Calculated properties

aqueous 1:1 reaction between [WO2(C2HO4)(C2O4)(OH)]²⁻ and neutral C2H2O4 yielding [WO(C2O4)3]²⁻ with loss of 2 H2O, ligand, in any protonation state: oxalate; r²SCAN-D4/SMD//B3LYP-D4 with 12 explicit outer waters (remark: not checked against measurements, and ωB97M-V/SMD's mean absolute error on binding constants is 2.5 log units); log10 of the equilibrium constant at 25 °C: -4.4
the aqueous equilibrium [WO3(OH)]⁻ + C2H5NO2 ⇌ [WO2(C2H4NO2)(OH)2]⁻, ligand, in any protonation state: acetohydroxamate; ωB97M-V/C-PCM//B3LYP-D4 with no outer waters (remark: not checked against measurements, and ωB97M-V/SMD's mean absolute error on binding constants is 9.3 log units); log10 of the equilibrium constant at 25 °C: 5.4
formation of [Ti(C6H13NO3)(OH)2] from [Ti(OH)4(H2O)2] and C6H15NO3 in aqueous solution with release of 4 H2O, ligand, in any protonation state: triethanolamine; ωB97M-V/C-PCM//B3LYP-D4 with no outer waters (remark: not checked against measurements, and ωB97M-V/SMD's mean absolute error on binding constants is 9.3 log units); log10 of the equilibrium constant at 25 °C: 13.5
ligand-exchange equilibrium [As(H3SiO4)(OH)2] + H4SiO4 ⇌ [As(H3SiO4)2(OH)] + H2O in water, ligand, in any protonation state: silicate; r²SCAN-D4/SMD//B3LYP-D4 with no outer waters (remark: not checked against measurements, and ωB97M-V/SMD's mean absolute error on binding constants is 9.3 log units); log10 of the equilibrium constant at 25 °C: -1.1
reaction [Hf(OH)2(H2O)6]²⁺ + C2H4O3 ⇌ [Hf(C2H2O3)(H2O)6]²⁺ + 2 H2O in aqueous solution, ligand, in any protonation state: glycolate; ωB97M-V/SMD//B3LYP-D4 with 12 explicit outer waters plus a DLPNO-CCSD(T) correction found without them (remark: not checked against measurements, and ωB97M-V/SMD's mean absolute error on binding constants is 2.5 log units); log10 of the equilibrium constant at 25 °C: 9.2
formation of [Sn(C2O4)2(H2O)2] from [Sn(C2O4)(OH)2(H2O)2] and C2H2O4 in aqueous solution with release of 2 H2O, ligand, in any protonation state: oxalate; PBE0-D3(BJ)/SMD//B3LYP-D4 with no outer waters (remark: not checked against measurements, and ωB97M-V/SMD's mean absolute error on binding constants is 9.3 log units); log10 of the equilibrium constant at 25 °C: 2.3
ligand-exchange equilibrium [Ti(C2O4)(OH)2(H2O)2] + C2H2O4 ⇌ [Ti(C2O4)2(H2O)3] + H2O in water, ligand, in any protonation state: oxalate; PBE0-D3(BJ)/SMD//B3LYP-D4 with 12 explicit outer waters (remark: not checked against measurements, and ωB97M-V/SMD's mean absolute error on binding constants is 2.5 log units); log10 of the equilibrium constant at 25 °C: 2.2
ligand-exchange equilibrium [RuO(OH)4] + H3PO4 ⇌ [RuO2(H2PO4)(OH)(H2O)] + H2O in water, ligand, in any protonation state: phosphate; ωB97M-V/SMD//B3LYP-D4 with 12 explicit outer waters (remark: not checked against measurements, and ωB97M-V/SMD's mean absolute error on binding constants is 2.5 log units; a structure keeps a stray imaginary mode; a closed shell was kept, though an open one is lower); log10 of the equilibrium constant at 25 °C: -0.5; standard Gibbs energy of reaction at 25 °C: 3.1 kJ/mol
formation of [TaO(C6H5O3)(OH)3]⁻ and 2 H2O from [TaO(OH)4(H2O)]⁻ and C6H6O3 in water, ligand, in any protonation state: maltolate; PBE0-D3(BJ)/SMD//B3LYP-D4 with no outer waters (remark: not checked against measurements, and ωB97M-V/SMD's mean absolute error on binding constants is 9.3 log units); log10 of the equilibrium constant at 25 °C: 8.3
uptake of one C4H6O5 by aqueous [MoO3(OH)]⁻ to form [MoO2(C4H4O5)(OH)(H2O)]⁻, ligand, in any protonation state: L-malate; LC-ωPBE-D3(BJ)/SMD//B3LYP-D4 with no outer waters (remark: not checked against measurements, and ωB97M-V/SMD's mean absolute error on binding constants is 9.3 log units); log10 of the equilibrium constant at 25 °C: 2.6
ligand-exchange equilibrium [TeO(OH)2(H2O)2] + C4H6O6 ⇌ [Te(C4H4O6)(OH)2(H2O)2] + H2O in water, ligand, in any protonation state: L-tartrate; ωB97M-V/SMD//B3LYP-D4 with 12 explicit outer waters (remark: not checked against measurements, and ωB97M-V/SMD's mean absolute error on binding constants is 2.5 log units); log10 of the equilibrium constant at 25 °C: 3.6; standard Gibbs energy of reaction at 25 °C: -20.5 kJ/mol
reaction of [Hf(C5H7O2)(OH)(H2O)4]²⁺ with C5H8O2 in water to give [Hf(C5H7O2)2(H2O)4]²⁺ and H2O, ligand, in any protonation state: acetylacetonate; r²SCAN-D4/SMD//B3LYP-D4 with no outer waters (remark: not checked against measurements, and ωB97M-V/SMD's mean absolute error on binding constants is 9.3 log units); log10 of the equilibrium constant at 25 °C: 7.7
reaction [Hf(OH)6]²⁻ + C2H6O2 ⇌ [Hf(C2H5O2)(OH)5]²⁻ + H2O in aqueous solution, ligand, in any protonation state: ethylene glycol; PBE0-D3(BJ)/SMD//B3LYP-D4 with 12 explicit outer waters (remark: not checked against measurements, and ωB97M-V/SMD's mean absolute error on binding constants is 2.5 log units; a structure keeps a stray imaginary mode); log10 of the equilibrium constant at 25 °C: 1.6
reaction [WO2(C2O4)(OH)2]²⁻ + C2H2O4 ⇌ [WO2(C2HO4)(C2O4)(OH)]²⁻ + H2O in aqueous solution, ligand, in any protonation state: oxalate; r²SCAN-D4/SMD//B3LYP-D4 with no outer waters (remark: not checked against measurements, and ωB97M-V/SMD's mean absolute error on binding constants is 9.3 log units); log10 of the equilibrium constant at 25 °C: 6.3
the aqueous equilibrium [Zr(OH)2(H2O)6]²⁺ + C2H4O3 ⇌ [Zr(C2H3O3)(OH)(H2O)5]²⁺ + 2 H2O, ligand, in any protonation state: glycolate; PBE0-D3(BJ)/SMD//B3LYP-D4 with no outer waters (remark: not checked against measurements, and ωB97M-V/SMD's mean absolute error on binding constants is 9.3 log units); log10 of the equilibrium constant at 25 °C: 5.1
the aqueous equilibrium [Zr(OH)4(H2O)2] + C6H6O3 ⇌ [Zr(C6H5O3)(OH)3(H2O)] + 2 H2O, ligand, in any protonation state: maltolate; ωB97M-V/C-PCM//B3LYP-D4 with no outer waters (remark: not checked against measurements, and ωB97M-V/SMD's mean absolute error on binding constants is 9.3 log units); log10 of the equilibrium constant at 25 °C: 8.7
aqueous-phase association [Ge(OH)4] + C6H6O3 ⇌ [Ge(C6H5O3)(OH)3(H2O)], ligand, in any protonation state: maltolate; ωB97M-V/SMD//B3LYP-D4 with 12 explicit outer waters (remark: not checked against measurements, and ωB97M-V/SMD's mean absolute error on binding constants is 2.5 log units); log10 of the equilibrium constant at 25 °C: 6.2; standard Gibbs energy of reaction at 25 °C: -35.6 kJ/mol
ligand-exchange equilibrium [Pt(OH)4(H2O)2] + NH3 ⇌ [Pt(NH3)(OH)4(H2O)] + H2O in water; ωB97M-V/C-PCM//B3LYP-D4 with no outer waters (remark: not checked against measurements, and ωB97M-V/SMD's mean absolute error on binding constants is 9.3 log units); log10 of the equilibrium constant at 25 °C: 12.4
reaction of [Hf(OH)2(H2O)6]²⁺ with C6H6O in water to give [Hf(C6H5O)(OH)(H2O)6]²⁺ and H2O, ligand, in any protonation state: phenolate; PBE0-D3(BJ)/SMD//B3LYP-D4 with no outer waters (remark: not checked against measurements, and ωB97M-V/SMD's mean absolute error on binding constants is 9.3 log units); log10 of the equilibrium constant at 25 °C: 1.2
formation of [Sn(C2H4NO2)2(OH)2] from [Sn(C2H4NO2)(OH)3(H2O)] and C2H5NO2 in aqueous solution with release of 2 H2O, ligand, in any protonation state: glycinate; r²SCAN-D4/SMD//B3LYP-D4 with 12 explicit outer waters (remark: not checked against measurements, and ωB97M-V/SMD's mean absolute error on binding constants is 2.5 log units); log10 of the equilibrium constant at 25 °C: -1.8
ligand-exchange equilibrium [Pt(OH)4(H2O)2] + C3H4N2 ⇌ [Pt(C3H4N2)(OH)4(H2O)] + H2O in water, ligand, in any protonation state: pyrazole; DLPNO-CCSD(T)/CBS//B3LYP-D4 plus ωB97M-V/SMD solvation with no outer waters (remark: not checked against measurements, and ωB97M-V/SMD's mean absolute error on binding constants is 9.3 log units); log10 of the equilibrium constant at 25 °C: 10.6
uptake of one C2H6O2 by aqueous [WO3(OH)]⁻ to form [WO2(C2H4O2)(OH)(H2O)]⁻, ligand, in any protonation state: ethylene glycol; ωB97M-V/SMD//B3LYP-D4 with no outer waters (remark: not checked against measurements, and ωB97M-V/SMD's mean absolute error on binding constants is 9.3 log units); log10 of the equilibrium constant at 25 °C: -0.9; standard Gibbs energy of reaction at 25 °C: 5.3 kJ/mol
ligand-exchange equilibrium [Sn(C2H3O2)(OH)3(H2O)2] + C2H4O2 ⇌ [Sn(C2H3O2)2(OH)2(H2O)2] + H2O in water, ligand, in any protonation state: acetate; r²SCAN-D4/SMD//B3LYP-D4 with no outer waters (remark: not checked against measurements, and ωB97M-V/SMD's mean absolute error on binding constants is 9.3 log units); log10 of the equilibrium constant at 25 °C: 2.6
the aqueous equilibrium [CrO2(OH)2] + C4H6O6 ⇌ [CrO2(C4H5O6)(OH)] + H2O, ligand, in any protonation state: L-tartrate; r²SCAN-D4/SMD//B3LYP-D4 with no outer waters (remark: not checked against measurements, and ωB97M-V/SMD's mean absolute error on binding constants is 9.3 log units); log10 of the equilibrium constant at 25 °C: -0.9